DFT results

## tetragonal ordered Mg₀.₅Hg₀.₅Te [I4̄2d]
N12 results
formation energy: -0.4 eV atom⁻¹

## tetragonal LiBSe₂ [I4̄2d]
r²SCAN+D3(BJ) results
remark: doubtful: it includes the strain energy of another functional's geometry
formation energy: -0.7 eV atom⁻¹

## tetragonal Cs₂MgSnTe₄ [I4̄2m]
DFT-PBEsol results
formation energy: -0.8 eV atom⁻¹

## monoclinic ordered Hf₀.₂₅Zr₀.₇₅MoSi [Pm]
SevenNet-l3i5 (machine-learned potential) results
formation energy: -0.7 eV atom⁻¹

## Na2CdSiSe4 [I-42m]
DFT-r2SCAN results
formation energy: -0.9 eV atom⁻¹

## orthorhombic Ni₅Ge [Cmme]
AM05 results
remark: doubtful: it includes the strain energy of another functional's geometry
formation energy: -0.2 eV atom⁻¹

## Sr3Tl6As4P2 [P-1]
PET-OMAD-S (machine-learned potential) results
formation energy: -0.4 eV atom⁻¹

## monoclinic Nb₂CoSi₂ [C2/m]
PET-OMat-S (machine-learned potential) results
formation energy: -0.7 eV atom⁻¹

## trigonal Ni₂AgIn₂ [P3̄m1]
DFT-PBEsol results
formation energy: 0.0 eV atom⁻¹

## monoclinic ordered Ba₀.₇₅Sr₀.₂₅CuO₂ [Cm]
DFT-r2SCAN results
remark: doubtful: it includes the strain energy of another functional's geometry
formation energy: -1.9 eV atom⁻¹

## In6Ga2Te5SeS2 [Cm]
rev-vdW-DF2 results
formation energy: -0.4 eV atom⁻¹

## orthorhombic Ti₂Co₃NiAl₁₀ [Amm2]
rVV10 results
remark: doubtful: it includes the strain energy of another functional's geometry
formation energy: -0.5 eV atom⁻¹